{"compound": "Pb5S4Se", "space_group": "Immm", "method": "r2SCAN", "remark": "doubtful", "conduction-band effective mass [m_e]": 0.17}